DFT results

| crystal | space group | method | remark | energy of mixing from Nb3GaC and Nb3AlC in the Cmcm structure [meV/atom] |
|---|---|---|---|---|
| Nb6AlGaC2 | Amm2 | WC | doubtful: it includes the strain energy of another functional's geometry | -0.099 |